{"compound": "C10H2I2O2S2", "space_group": "P21/c, No. 14", "system": "at 1.5 GPa", "method": "optB88-vdW", "electron effective mass m* [m0]": 2.38}
{"compound": "Mg2SeS", "space_group": "P-4m2", "system": "-3% uniaxial strain along [100], other dimensions held", "method": "PBEsol", "electron effective mass m* [m0]": 0.24}
{"compound": "K4Ta3NbO12", "space_group": "Im-3m, No. 229", "method": "r2SCAN", "electron effective mass m* [m0]": 0.42}
{"compound": "RbNa2Tl3I6", "space_group": "C2/m, No. 12", "method": "HSE06", "electron effective mass m* [m0]": 0.39}
{"compound": "CsSnI2Br", "space_group": "Pmmm", "method": "PBEsol", "electron effective mass m* [m0]": 0.21}
{"compound": "CsRbSb2O5", "space_group": "P1, No. 1", "method": "PBEsol", "electron effective mass m* [m0]": 1.81}
{"compound": "InBiSb2S3Te3", "space_group": "Pm, No. 6", "method": "rev-vdW-DF2", "remark": "doubtful: the gap is so narrow that the bands may be inverted", "electron effective mass m* [m0]": 0.21}
{"compound": "As4Se2S3", "space_group": "C2/c", "method": "rev-vdW-DF2", "electron effective mass m* [m0]": 0.54}